DFT results

La2Se2S in Pnma was studied in DFT-HSE06, where its calculated direct gap Eg^dir equals 1.40 eV, its ρ equals 5.74 g/cm³ and its decomposition energy ΔEd (compound minus competing phases) equals 3 meV/atom.
Within DFT-HSE06, NaLiLu2O4 in P2/c is found to have a calculated direct gap Eg^dir of 5.64 eV, a ρ of 7.43 g/cm³ and a decomposition energy ΔEd (compound minus competing phases) of 10 meV/atom.
Cd4Ga3Al5S16 in I-4 was studied in r²SCANh, where its calculated direct gap Eg^dir equals 3.74 eV, its ρ equals 3.42 g/cm³ and its decomposition energy ΔEd (compound minus competing phases) equals 1 meV/atom.
Within DFT-HSE06, ScNaS2 in Fd-3m is found to have a calculated direct gap Eg^dir of 2.58 eV.
Within DFT-HSE06, Bi2Ag3Cs3 in R-3m is found to have a calculated direct gap Eg^dir of 1.88 eV.
yttrium hafnate in Cmmm was studied in DFT-HSE06, where its calculated direct gap Eg^dir equals 3.51 eV, its ρ equals 7.66 g/cm³ and its decomposition energy ΔEd (compound minus competing phases) equals 191 meV/atom.
AcHCl2 in P63/mmc was studied in DFT-HSE06, where its calculated direct gap Eg^dir equals 5.94 eV.
Within DFT-r2SCAN, Ga(OH)F2 in Cc is found to have a calculated direct gap Eg^dir of 4.63 eV.